Simulation summary

- Al on Si's site near the interface of Si3N4 on the polar faces of Al0.25Ga0.75N, 2.6 Å into the amorphous Si3N4 from interface 1, the metal face, (0001), of Al0.25Ga0.75N against Si3N4, at a site bonded to 4 N: HSE (remark: one site in one model; a metastable level; the glass itself may hold the carrier; the defect moves or rebonds away from this site; this method missed its lab check) 0/-1 trap level above the Al0.25Ga0.75N valence band edge 0.95 eV, conduction band minimum of Al0.25Ga0.75N minus the (0/-1) charge transition level 2.77 eV, (0/-1) charge transition level above the a-Si3N4 VBM 0.32 eV, trap depth below the conduction band of amorphous Si3N4, 0/-1 transition 4.12 eV
- O vacancy near the interface of SiO2 deposited on the polar faces of Al0.25Ga0.75N, 1.0 Å deep in a-SiO2 beyond interface no. 1 (metal-polar Al0.25Ga0.75N(0001)), 1 Al and 1 Si around the site: HISS (remark: one site in one model; includes a wider rearrangement of the stack; the same calculation in HSE06 missed its lab check) +2/0 trap level above the Al0.25Ga0.75N valence band edge 2.74 eV
- an N vacancy near the interface of Al2O3 on Al0.25Ga0.75N(0001), 6.1 Å into the Al0.25Ga0.75N from interface 2, the N face, (000-1), of Al0.25Ga0.75N against Al2O3, at a site bonded to 4 Ga: HSE (remark: one site in one model; not converged with the cell's size; this method missed its lab check) +3/+1 trap level above the Al0.25Ga0.75N valence band edge 0.99 eV, conduction band minimum of Al0.25Ga0.75N minus the (+3/+1) charge transition level 2.73 eV, (+3/+1) charge transition level above the a-Al2O3 VBM 2.04 eV, trap depth below the conduction band of amorphous Al2O3, +3/+1 transition 3.40 eV